DFT results

Q: What does r2SCAN meta-GGA give for nitrogen substituting for oxygen in amorphous indium gallium zinc oxide (In:Ga:Zn = 4:1:1) (charge +1, as N bonded to an O, with O bonded to In at 2.09 Å, In at 2.29 Å, and N bonded to In at 2.15 Å, In at 2.23 Å, In at 2.23 Å) (remark: a learned potential made the glass)?
A: The length of the O–N bond is 1.496 Å, the maximum harmonic wavenumber ν̃_max of the defect atoms, host held fixed is 809 1/cm, the Bader charge on that O atom is -0.85 e and the Bader charge on that N atom is -0.89 e.

Task: estimate the r2SCAN meta-GGA result for N on O's site in amorphous In-Ga oxide (In:Ga = 1:5) (charge +1, as N bonded to an O, with O bonded to Ga at 1.97 Å, Ga at 2.00 Å, and N bonded to Ga at 1.92 Å, Ga at 1.92 Å, Ga at 1.95 Å) (remark: a learned potential made the glass).
Answer: length of the O–N bond 1.555 Å, maximum harmonic wavenumber ν̃_max of the defect atoms, host held fixed 796 1/cm, Bader charge on that O atom -0.87 e and Bader charge on that N atom -0.97 e

Q: What does r2SCAN meta-GGA give for N on O's site in amorphous In-Ga-Zn oxide (In:Ga:Zn = 2:3:1) (charge +1, as N bonded to an O, with O bonded to Ga at 1.91 Å, In at 2.13 Å, Zn at 2.17 Å, and N bonded to Ga at 1.98 Å, In at 2.13 Å, In at 2.28 Å) (remark: a learned potential made the glass)?
A: The length of the O–N bond is 1.529 Å, the maximum harmonic wavenumber ν̃_max of the defect atoms, host held fixed is 849 1/cm, the Bader charge on that O atom is -0.92 e and the Bader charge on that N atom is -0.92 e.

Q: What does r2SCAN meta-GGA give for N on O's site in amorphous InGaZnO4 of low density (5.24 g/cm³) (charge +1, as N bonded to an O, with O bonded to Ga at 1.92 Å, In at 2.32 Å, and N bonded to Ga at 1.87 Å, Zn at 2.04 Å, Zn at 2.23 Å) (remark: a learned potential made the glass)?
A: The length of the O–N bond is 1.484 Å, the maximum harmonic wavenumber ν̃_max of the defect atoms, host held fixed is 820 1/cm, the Bader charge on that O atom is -0.88 e and the Bader charge on that N atom is -0.83 e.

Q: What does r2SCAN meta-GGA give for N on O's site in amorphous In-Ga-Zn oxide (In:Ga:Zn = 2:1:2) (charge +1, as N bonded to an O, with O bonded to Zn at 1.99 Å, Ga at 2.11 Å, Ga at 2.19 Å, and N bonded to Zn at 2.02 Å, In at 2.14 Å, In at 2.17 Å) (remark: a learned potential made the glass)?
A: The length of the O–N bond is 1.519 Å, the maximum harmonic wavenumber ν̃_max of the defect atoms, host held fixed is 768 1/cm, the Bader charge on that O atom is -0.92 e and the Bader charge on that N atom is -0.87 e.

Task: estimate the r2SCAN meta-GGA result for N on O's site in amorphous In-Zn oxide (In:Zn = 1:3) (charge +1, as N bonded to an O, with O bonded to Zn at 2.01 Å, Zn at 2.16 Å, In at 2.35 Å, and N bonded to Zn at 1.96 Å, Zn at 1.99 Å, Zn at 2.16 Å, In at 2.28 Å) (remark: a learned potential made the glass; in a larger cell the conduction band may take its electrons).
Answer: length of the O–N bond 1.608 Å, maximum harmonic wavenumber ν̃_max of the defect atoms, host held fixed 657 1/cm, Bader charge on that O atom -0.87 e and Bader charge on that N atom -0.99 e

Q: What does r2SCAN meta-GGA give for the N dopant at the O site of amorphous In-Ga-O with cation ratio In:Ga = 2:1 (charge +1, as N bonded to an O, with O bonded to Ga at 1.91 Å, Ga at 2.11 Å, In at 2.44 Å, and N bonded to Ga at 1.96 Å, In at 2.19 Å, In at 2.27 Å) (remark: a learned potential made the glass)?
A: The length of the O–N bond is 1.551 Å, the maximum harmonic wavenumber ν̃_max of the defect atoms, host held fixed is 764 1/cm, the Bader charge on that O atom is -0.95 e and the Bader charge on that N atom is -0.89 e.

Task: estimate the r2SCAN meta-GGA result for nitrogen substituting for oxygen in amorphous indium gallium zinc oxide (In:Ga:Zn = 10:1:1) (charge +1, as N bonded to an O, with O bonded to Ga at 1.87 Å, and N bonded to Zn at 2.01 Å, In at 2.20 Å, In at 2.26 Å) (remark: a learned potential made the glass).
Answer: length of the O–N bond 1.534 Å, maximum harmonic wavenumber ν̃_max of the defect atoms, host held fixed 740 1/cm, Bader charge on that O atom -0.91 e and Bader charge on that N atom -0.86 e